DFT results

[revTPSS] CNTaV [#160], on the lattice of TaNbCN: N(E) within ~0.2 eV of EF = 0.497 states/eV per atom, average vF = 4.142 10⁵ m/s
[optB86b-vdW] Cd3Ga2Pt3 [#25]: N(E) within ~0.2 eV of EF = 0.327 states/eV per atom
[PBEsol] ordered PdGa0.5Al1.5 [#42]: N(E) within ~0.2 eV of EF = 0.397 states/eV per atom
[LDA] cubic SrMoO3 [Pm-3m]: N(E) within ~0.2 eV of EF = 0.368 states/eV per atom